Computed values

amorphous InGaZnO4 of low density (5.24 g/cm³), O atom (neighbours Ga at 1.89 Å (which has 4 O), In at 2.05 Å (5 O), In at 2.09 Å (6 O); 3.39 Å from the defect) at interstitial H (charge -1; as H on metal; nearest metals Ga at 1.6 Å, Zn at 2.4 Å, Zn at 2.4 Å, Zn at 2.8 Å and In at 3.0 Å) by r2SCAN ΔSCF (remark: not checked against measurements; a learned potential made the glass; usually not the lowest form at this charge; without the cell's charged background, about 0.2 eV higher per unit of positive charge) => O 1s core-level binding energy shift relative to the O average in the defect-free film -0.53 eV